[Fe(NH2OH)2(H2O)4]2+ in water, octahedral, quintet, ligand bound by 1 O on N and 1 amine N, protonated at O on N and amine N; ligand, in any protonation state: hydroxylamine by ωB97M-V/SMD//B3LYP-D4 with no outer waters → Wiberg bond order from Fe to the ligand's O on N 0.24, WBI(Fe–N_amine) 0.18, lowest Fe–OH2 Wiberg bond index 0.14, largest Fe–O(water) Wiberg bond index 0.16